Calculated properties

Task: estimate the DFT (PBEsol) result for the (11-20) facet of KBiTe2 in No. 166 (9.0 Å thick film).
Answer: E_surf 0.32 J m-2

Q: What does RS-DDH give for an As-on-Se substitution (site 2 of 2) in Zn4SSe3 in No. 115 (1-in-12 replacement) (remark: doubtful)?
A: The total spin magnetic moment of the cell is 1 Bohr magnetons.

Q: What does DFT (PBEsol) give for the (010) facet of Zr2CoS4 in No. 8 (3.6 Å thick film)?
A: The total magnetic moment per atom is 0.14 μB per atom.

Q: What does hybrid DFT (HSE06) give for Ag2SiSTe2 in Cmc21?
A: The calculated energy band gap is 1.39 eV.

Task: estimate the WC result for the (010) facet of Ti6O in No. 65 (4.1 Å thick film).
Answer: E_vac − EF 2.91 eV

Q: What does DFT (r2SCAN) give for Sr2TiPd3As4 in P-4m2?
A: The near-Fermi-level density of states (DOS, window half-width ≈ 0.4 eV) is 0.442 states/eV per atom.

Task: estimate the DFT (PBEsol) result for a neutral Si vacancy in GdSiO in C2/m (24-atom cell, from the pure elements).
Answer: defect formation enthalpy ΔHf 2.32 eV

Q: What does DFT (r2SCAN) give for a neutral As vacancy defect (site 2 of 2) in B5P2As2Sb in No. 160 (cell size N_atoms = 30)?
A: The total spin magnetic moment of the cell is 1 Bohr magnetons and the maximum atom-resolved spin moment is 0.131 Bohr magnetons.

Q: What does r2SCAN+D3(BJ) give for Ba5O4 in No. 87?
A: The near-Fermi-level density of states (DOS, window half-width ≈ 0.2 eV) is 0.322 states/eV per atom.

Q: What does hybrid DFT (HSE06) give for the (100) surface of MnFeS3 in P21/m (11.1 Å film)?
A: The calculated energy band gap is 0.00 eV.

Q: What does DFT (r2SCAN) give for CaInO2Cl in No. 12?
A: The formation enthalpy is -2.38 eV/atom.

Task: estimate the DFT (PBEsol) result for a neutral Y vacancy defect (14-fold site) in Y5Ga2Sn in No. 69 (cell size N_atoms = 32) (remark: doubtful: it relaxed to a cell whose proportions differ from the given one's by over 8%).
Answer: near-Fermi-level density of states (DOS, window half-width ≈ 0.4 eV) 0.973 states/eV per atom

Task: estimate the DFT (PBEsol) result for a Cr-on-vanadium substitution (6-fold site) in V3Mo3B4 in No. 5 (1-in-9 replacement).
Answer: near-Fermi-level density of states (DOS, window half-width ≈ 0.4 eV) 0.491 states/eV per atom

Q: What does GAM give for Ba4Ag3Al in No. 25?
A: The calculated energy band gap is 0.00 eV.

Q: What does hybrid DFT (HSE06) give for V3Mo3Si2 in No. 155?
A: The cell volume per atom is 13.4 Å³ per atom.

Task: estimate the hybrid DFT (HSE06) result for Ru2CoCuAl2 in No. 123.
Answer: near-Fermi-level density of states (DOS, window half-width ≈ 0.2 eV) 0.666 states/eV per atom